Computed values

cubic PbTiO3 in Pm-3m, started as Pmmm | DFT (PBEsol) (remark: doubtful: it includes the strain energy of another functional's geometry) | structural energy difference relative to the P4mm form: 12.45 meV per atom
BaTiO3 in Amm2 | MACE-MPA-0+D3(BJ) (machine-learned potential) | structural energy difference relative to the P4mm form: -1.64 meV per atom